KRbSiF2Cl4 (No. 8) was studied in DFT-r2SCAN (remark: doubtful: two programs disagree under PBEsol), where its unit-cell parameter c equals 6.895 Å.
TeS2 (No. 5) (+2.4% equibiaxial strain in (100)) was studied in r2SCAN+D3(BJ), where its unit-cell parameter c equals 5.021 Å, its crystallographic density Dx equals 3.881 g/cm^3, its mean nearest-neighbor separation equals 2.205 Å, its smallest first-neighbour distance of sulfur equals 2.073 Å, its d_max from S to its first coordination shell equals 2.073 Å and its strain component in the direction normal to (100) equals -3.663 %.
the sodium rhodium bromide NaRhBr6 (No. 148) was studied in DFT-r2SCAN (remark: doubtful), where its unit-cell parameter c equals 16.99 Å.
Ta5Fe (P4/mmm) (-2.4% biaxial strain in the (100) plane) was studied in DFT-r2SCAN, where its unit-cell parameter c equals 9.620 Å, its crystallographic density Dx equals 16.08 g/cm^3, its mean nearest-neighbor separation equals 2.758 Å, its smallest first-neighbour distance of tantalum equals 2.702 Å, its d_max from Ta to its first coordination shell equals 3.348 Å and its strain component in the direction normal to (100) equals 2.943 %.